{"compound": "Hf3ZrO8", "space_group": "P1", "system": "+1.5% biaxial strain in the (001) plane", "method": "r²SCAN", "distance from hafnium to the furthest atom in its first coordination sphere [Å]": 2.260, "lattice strain Δd/d0 of the (001) planes [%]": -0.973}
{"compound": "HfO2", "space_group": "Pca21, #29", "system": "(001) biaxial strain, ε = +3%", "method": "PBEsol", "distance from hafnium to the furthest atom in its first coordination sphere [Å]": 2.338, "lattice strain Δd/d0 of the (001) planes [%]": -1.662}
{"compound": "LiHfZr2", "space_group": "Pmm2, #25", "system": "P = 1.5 GPa", "method": "PBEsol", "distance from hafnium to the furthest atom in its first coordination sphere [Å]": 3.190, "volumetric strain [%]": -2.029}
{"compound": "HfTiGe2", "space_group": "Pmma, #51", "system": "(001) biaxial strain, ε = +2%", "method": "PBEsol", "distance from hafnium to the furthest atom in its first coordination sphere [Å]": 3.000, "lattice strain Δd/d0 of the (001) planes [%]": -2.901}
{"compound": "Hf2Ti3N5", "space_group": "C2/m, #12", "system": "+1.5% [001] uniaxial strain", "method": "r²SCAN", "distance from hafnium to the furthest atom in its first coordination sphere [Å]": 2.269, "average Poisson strain [%]": -0.382}
{"compound": "HfNbTi2O8", "space_group": "Pmmm, #47", "system": "(100) biaxial strain, ε = -2%", "method": "PBE", "distance from hafnium to the furthest atom in its first coordination sphere [Å]": 2.050, "lattice strain Δd/d0 of the (100) planes [%]": 1.571}
{"compound": "HfW2N3", "space_group": "P2/m, #10", "system": "P = 5 GPa", "method": "PBE", "distance from hafnium to the furthest atom in its first coordination sphere [Å]": 2.249, "volumetric strain [%]": -1.503}
{"compound": "SrHfRu4Si4", "space_group": "C2/m, #12", "system": "(010) biaxial strain, ε = -0.8%", "method": "PBEsol", "distance from hafnium to the furthest atom in its first coordination sphere [Å]": 3.465, "lattice strain Δd/d0 of the (010) planes [%]": 0.726}
{"compound": "HfZrO4", "space_group": "Pc, #7", "system": "+1.5% [001] uniaxial strain", "method": "PBEsol", "distance from hafnium to the furthest atom in its first coordination sphere [Å]": 2.241, "average Poisson strain [%]": -0.337}
{"compound": "CrB-type HfAl", "space_group": "Cmcm", "system": "at 15 GPa", "method": "r²SCAN", "distance from hafnium to the furthest atom in its first coordination sphere [Å]": 3.174, "volumetric strain [%]": -9.380}
{"compound": "Hf2ZrTiO8", "space_group": "P2/m, #10", "system": "+1% [001] uniaxial strain", "method": "PBEsol", "distance from hafnium to the furthest atom in its first coordination sphere [Å]": 2.085, "average Poisson strain [%]": -0.383}
{"compound": "HfWO5", "space_group": "Pmn21, #31", "system": "(010) biaxial strain, ε = -0.5%", "method": "PBEsol", "distance from hafnium to the furthest atom in its first coordination sphere [Å]": 2.089, "lattice strain Δd/d0 of the (010) planes [%]": 0.257}
{"compound": "HfNb2TiC4", "space_group": "C2/m", "system": "+2.4% biaxial strain in the (001) plane", "method": "PBEsol", "distance from hafnium to the furthest atom in its first coordination sphere [Å]": 2.297, "lattice strain Δd/d0 of the (001) planes [%]": -1.156}
{"compound": "ZrSnHf2Si4O16", "space_group": "Immm", "system": "-2.4% biaxial strain in the (001) plane", "method": "PBE", "distance from hafnium to the furthest atom in its first coordination sphere [Å]": 2.061, "lattice strain Δd/d0 of the (001) planes [%]": 1.789}
{"compound": "HfPtS4", "space_group": "P2/m", "system": "-2.4% biaxial strain in the (100) plane", "method": "rev-vdW-DF2", "distance from hafnium to the furthest atom in its first coordination sphere [Å]": 2.525, "lattice strain Δd/d0 of the (100) planes [%]": 2.111}
{"compound": "KBiHf2O6", "space_group": "Pmm2, #25", "system": "-1.5% [010] uniaxial strain", "method": "r²SCAN", "distance from hafnium to the furthest atom in its first coordination sphere [Å]": 2.190, "average Poisson strain [%]": 0.422}
{"compound": "HfSnS4", "space_group": "Cmmm, #65", "system": "(001) biaxial strain, ε = +2%", "method": "PBE", "distance from hafnium to the furthest atom in its first coordination sphere [Å]": 2.642, "lattice strain Δd/d0 of the (001) planes [%]": -1.370}
{"compound": "HfGeSi2O8", "space_group": "Pm, #6", "system": "(010) biaxial strain, ε = +3%", "method": "PBEsol", "distance from hafnium to the furthest atom in its first coordination sphere [Å]": 2.171, "lattice strain Δd/d0 of the (010) planes [%]": -1.703}
{"compound": "HfZrN2O", "space_group": "Cm, #8", "system": "(010) biaxial strain, ε = +3%", "method": "r²SCAN", "distance from hafnium to the furthest atom in its first coordination sphere [Å]": 2.382, "lattice strain Δd/d0 of the (010) planes [%]": -1.762}
{"compound": "Hf6C5", "space_group": "C2/m, #12", "system": "(001) biaxial strain, ε = +2.4%", "method": "PBEsol", "distance from hafnium to the furthest atom in its first coordination sphere [Å]": 2.375, "lattice strain Δd/d0 of the (001) planes [%]": -1.248}
{"compound": "HfZr3O8", "space_group": "C2/m", "system": "at 4 GPa", "method": "r²SCAN", "distance from hafnium to the furthest atom in its first coordination sphere [Å]": 2.179, "volumetric strain [%]": -1.468}
{"compound": "HfTiO4", "space_group": "Pc, #7", "system": "(001) biaxial strain, ε = -2.4%", "method": "PBEsol", "distance from hafnium to the furthest atom in its first coordination sphere [Å]": 2.266, "lattice strain Δd/d0 of the (001) planes [%]": 2.309}
{"compound": "HfGeSi4N8", "space_group": "Pm, #6", "system": "(001) biaxial strain, ε = +2.4%", "method": "PBEsol", "distance from hafnium to the furthest atom in its first coordination sphere [Å]": 2.023, "lattice strain Δd/d0 of the (001) planes [%]": -1.727}
{"compound": "AgCrHfS4", "space_group": "P2/m, #10", "system": "+0.8% [100] uniaxial strain", "method": "PBEsol", "distance from hafnium to the furthest atom in its first coordination sphere [Å]": 2.513, "average Poisson strain [%]": -0.234}
{"compound": "HfTi3Si4", "space_group": "Pm, #6", "system": "-3% [100] uniaxial strain", "method": "PBEsol", "distance from hafnium to the furthest atom in its first coordination sphere [Å]": 2.801, "average Poisson strain [%]": 0.747}
{"compound": "HfTiZr2S8", "space_group": "C222, #21", "method": "PBE", "distance from hafnium to the furthest atom in its first coordination sphere [Å]": 2.556}
{"compound": "Hf2CoPtSi4", "space_group": "Pm, #6", "system": "(001) biaxial strain, ε = +4.5%", "method": "LDA", "distance from hafnium to the furthest atom in its first coordination sphere [Å]": 3.249, "lattice strain Δd/d0 of the (001) planes [%]": -4.059}
{"compound": "HfTiB2", "space_group": "Pmc21, #26", "system": "(001) biaxial strain, ε = -3%", "method": "PBEsol", "distance from hafnium to the furthest atom in its first coordination sphere [Å]": 2.518, "lattice strain Δd/d0 of the (001) planes [%]": 1.672}
{"compound": "HfZr2Ni3Al3", "space_group": "Amm2, #38", "system": "(001) biaxial strain, ε = +3%", "method": "PBE", "distance from hafnium to the furthest atom in its first coordination sphere [Å]": 3.043, "lattice strain Δd/d0 of the (001) planes [%]": -2.711}
{"compound": "HfPtSe4", "space_group": "P2/m, #10", "system": "(100) biaxial strain, ε = -2%", "method": "PBE+D3(BJ)", "distance from hafnium to the furthest atom in its first coordination sphere [Å]": 2.653, "lattice strain Δd/d0 of the (100) planes [%]": 1.784}
{"compound": "HfTiNi2Si4", "space_group": "Pm", "system": "-1% uniaxial strain along [100]", "method": "PBE", "distance from hafnium to the furthest atom in its first coordination sphere [Å]": 3.041, "average Poisson strain [%]": 0.362}
{"compound": "Hf6TaNbC8", "space_group": "C2/m", "system": "-4.5% biaxial strain in the (001) plane", "method": "r²SCAN", "distance from hafnium to the furthest atom in its first coordination sphere [Å]": 2.294, "lattice strain Δd/d0 of the (001) planes [%]": 2.484}